r2SCAN gives Sc3NiAl4Si (space group P-6) a net spin moment of 0.00 μ_B/atom. r2SCAN gives monoclinic YOsO₄ (space group P2/c) a net spin moment of 0.00 μ_B/atom. r2SCAN gives tetragonal ScCdIn₂ (space group P4/mmm) a net spin moment of 0.00 μ_B/atom. PBE predicts that rhombohedral Sc₃Ir₉B₄ (space group R3̄m) has a net spin moment of 0.05 μ_B/atom. r²SCAN+rVV10 gives monoclinic Tl₂Au₂SnS₄ (space group P2/c) a net spin moment of 0.00 μ_B/atom. r2SCAN predicts that hexagonal Sc₂Mo₂AlC₃ (space group P6₃/mmc) has a net spin moment of 0.01 μ_B/atom. r²SCAN+U predicts that LiNi3O3F (space group P4/mmm) has a net spin moment of 0.00 μ_B/atom. r2SCAN predicts that RbCd4Tl (space group Cmcm) has a net spin moment of 0.00 μ_B/atom. r²SCAN+rVV10 predicts that orthorhombic BaCS₃ (space group Pnma) has a net spin moment of 0.00 μ_B/atom. r2SCAN gives tetragonal RbNa₂FeO₂ (space group I4/mmm) a net spin moment of 0.00 μ_B/atom. PBE predicts that K2HgSnTe4 (space group I-42m) has a net spin moment of 0.00 μ_B/atom. r2SCAN gives SrCa2PN (space group Pnma) a net spin moment of 0.00 μ_B/atom. r²SCAN+U gives triclinic K₂MnO₃ (space group P1̄) a net spin moment of 0.00 μ_B/atom. PBE gives hexagonal Li₆Rh₃Si (space group P6̄m2) a net spin moment of 0.00 μ_B/atom. r2SCAN predicts that trigonal Ni₂BeSi₂ (space group P3̄m1) has a net spin moment of 0.00 μ_B/atom. r2SCAN gives rhombohedral BC₆ (space group R3̄m) a net spin moment of 0.00 μ_B/atom.